{"formula": "Co(tmeda)Cl₂ + NH₂ → Co(CH₃N(CH₃)CH₂CHN(CH₃)CH₃)Cl₂ + NH₃ in the gas phase", "case": "tmeda: tetramethylethylenediamine", "xc": "ωB97X-D3(BJ)", "remark": "spin-contaminated", "Hirshfeld atomic charge of cobalt in product 1 [e]": 0.24}